According to HSE06, W4Si8O27 (P4) has a calculated band gap of 1.8 eV. According to r²SCAN, a (11-22)-oriented Nb3Mo2Ge3C surface (No. 193) has a surface energy of 1.9 J/m2. At the r²SCAN level, Hf2CS2 (No. 164) shows a density of 7.72 g/cm³, an energy above competing phases of 111 meV/atom, a cohesive energy of 6.66 eV/atom and a states at Fermi level of 0.14 per eV per atom. According to r²SCAN, LiAlC (No. 70) has a calculated least direct gap of 1.37 eV. At the r²SCAN level, a (121)-oriented RhPt4 surface (No. 87) shows a work function of 5.6 eV. According to HSE06, RbKTa2Te2O12 (No. 149) has an energy of formation of -1.9 eV/atom. At the r²SCAN level, Sc12V8C19 (No. 166) shows a calculated band gap of 0.0 eV. At the r²SCAN+rVV10 level, KAg3Ge4Si3S12 (No. 218) shows a calculated band gap of 2.8 eV. According to GW (G₀W₀@r²SCAN), IrAsTe (No. 198) (start: r²SCAN) has a calculated band gap of 1.3 eV. At the HSE06 level, NaLiSiB3 (R-3m) shows a calculated least direct gap of 1.75 eV. According to HSE06, MgSi2B12 (Imma) has a calculated band gap of 1.2 eV. At the r²SCAN level, a (0001)-oriented AcSBr surface (No. 166) shows a surface energy of 0.1 J/m2.